Computed values

| Formula | Symmetry | System | Theory | Remark | Result |
|---|---|---|---|---|---|
| VPd3 | Pm-3m | +0.5% biaxial strain in the (001) plane | r2SCAN-L | - | magnetic moment 0.35 μB per atom |
| NiIn4 | I4/mmm | - | MS0 | doubtful: it includes the strain energy of another functional's geometry | formation energy 0.01 eV per atom |
| Mg2CdSnSe4 | Pmm2 | - | MACE-MPA-0 (machine-learned potential) | without LO-TO splitting | highest zone-center phonon 213 cm⁻¹ |
| rhombohedral Bi₄O₃Te₃ | No. 160 | - | r2SCAN+D4 | - | electron effective mass 0.23 electron masses |
| monoclinic SbAlBr₆ | No. 12 | - | r2SCAN+D3(BJ) | - | electron effective mass 2.15 electron masses |
| tetragonal Fe₂CoPd | No. 139 | - | vdW-DF2 | - | magnetic moment 1.83 μB per atom |
| monoclinic Mo₄Ru₆CoNi | No. 8 | +1.5% uniaxial strain parallel to [001] | PBEsol | - | density of states within about 0.4 eV of the Fermi level 1.038 states/eV per atom; energy relative to the unstrained cell 2.921 meV/atom; uniaxial stress, positive in tension 4.675 GPa |
| tetragonal KMg₄PAs₂ | No. 123 | - | r2SCAN | - | hole mass (harmonic mean over directions) 0.649 m_e; shear modulus (Hill average) 12.65 GPa; Young's modulus (Hill average) 33.36 GPa; elastic constant C11 93.36 GPa; elastic constant C12 13.43 GPa |
| orthorhombic V₅Re₆Si | No. 65 | - | PBEsol | - | volume 13.5 Å³ per atom |
| monoclinic MgSn₂ZnTe₄ | No. 10 | - | PET-MAD-S 1.6 (machine-learned potential) | - | volume 28.5 Å³ per atom |
| tetragonal Fe₃CoNi₁₂ | No. 123 | - | HISS | - | magnetic moment 1.36 μB per atom |
| cubic VGe | No. 198 | - | PET-OMat-S (machine-learned potential) | - | shear modulus (Hill average) 62.18 GPa; Young's modulus (Hill average) 163.7 GPa; elastic constant C11 260.1 GPa; elastic constant C12 92.97 GPa; elastic constant C44 50.94 GPa; Poisson's ratio (Hill average) 0.317 |